Simulation summary

r2SCAN run on Zn6PtPd5 (Immm, orthorhombic) finished: ⟨V_Bader⟩(Pd) = 16.5 Å^3, ⟨V_Bader⟩(Pt) = 19.1 Å^3, ⟨V_Bader⟩(Zn) = 10.9 Å^3
r2SCAN run on W2YSi2C (P4/mmm, tetragonal) finished: ⟨V_Bader⟩(Y) = 14.9 Å^3, ⟨V_Bader⟩(W) = 15.8 Å^3, ⟨V_Bader⟩(Si) = 17.9 Å^3, ⟨V_Bader⟩(C) = 11.1 Å^3
r2SCAN+U run on MoCe4O10 (R-3m, rhombohedral) finished: ⟨V_Bader⟩(Ce) = 14.7 Å^3, ⟨V_Bader⟩(Mo) = 11.2 Å^3, ⟨V_Bader⟩(O) = 12.1 Å^3
r2SCAN run on Ga2Pd (Fm-3m, cubic) finished: ⟨V_Bader⟩(Pd) = 20.4 Å^3, ⟨V_Bader⟩(Ga) = 15.7 Å^3
r2SCAN run on HgMgCaF6 (P42nm, tetragonal) finished: ⟨V_Bader⟩(Ca) = 11.9 Å^3, ⟨V_Bader⟩(Mg) = 4.6 Å^3, ⟨V_Bader⟩(Hg) = 18.5 Å^3, ⟨V_Bader⟩(F) = 15.6 Å^3
r2SCAN run on NiFe2B (I-4, tetragonal) finished: ⟨V_Bader⟩(Fe) = 9.8 Å^3, ⟨V_Bader⟩(Ni) = 10.4 Å^3, ⟨V_Bader⟩(B) = 8.5 Å^3
r2SCAN run on Ag3P2O7 (Imma) finished: ⟨V_Bader⟩(Ag) = 18.9 Å^3, ⟨V_Bader⟩(P) = 2.9 Å^3, ⟨V_Bader⟩(O) = 15.4 Å^3
r2SCAN run on Fe2Yb (P63/mmc, hexagonal) finished: ⟨V_Bader⟩(Yb) = 16.0 Å^3, ⟨V_Bader⟩(Fe) = 17.3 Å^3
r2SCAN+rVV10 run on SrBaAs (F-43m, cubic) finished: ⟨V_Bader⟩(Ba) = 32.9 Å^3, ⟨V_Bader⟩(Sr) = 24.9 Å^3, ⟨V_Bader⟩(As) = 52.6 Å^3
r2SCAN run on WNd2O6 (P212121, orthorhombic) finished: ⟨V_Bader⟩(Nd) = 16.6 Å^3, ⟨V_Bader⟩(W) = 8.7 Å^3, ⟨V_Bader⟩(O) = 14.4 Å^3
r2SCAN run on Co8BaP4 (I4/m, tetragonal) finished: ⟨V_Bader⟩(Ba) = 23.4 Å^3, ⟨V_Bader⟩(Co) = 10.8 Å^3, ⟨V_Bader⟩(P) = 15.5 Å^3
r2SCAN+rVV10 run on NiTeS (P3m1, trigonal) finished: ⟨V_Bader⟩(Ni) = 11.0 Å^3, ⟨V_Bader⟩(Te) = 24.5 Å^3, ⟨V_Bader⟩(S) = 20.2 Å^3